HSE06 gives Na on Ga's site in wurtzite GaN (P63mc) (charge 0, spin 1, about Cs symmetry, nucleus: Ga with 4 N at 1.89 to 1.98 Å, 4.8 Å from the atom with the most spin, mean of 3 alike) (remark: the isotropic part lacks core polarization) a gallium-69 contact hyperfine constant of -5.87 MHz and a dipolar hyperfine coupling T(⁶⁹Ga) (A∥ = A_iso + 2T) of 0.33 MHz.